Q: What does r²SCAN+rVV10 give for the etch step (*Si)(*SiH)2SiH + H2O(g) → (*Si)(*SiH)2Si(OH) + H2(g) (H2O replacing H) on slab of Si(110) whose top-layer atoms are each capped with one H (1.25 nm² supercell) (remark: its k-points omit Γ, so the gap may be too wide)?
A: The lowest unoccupied level of the slab (after the step, with any gaseous product gone, relative to vacuum) is -3.31 eV.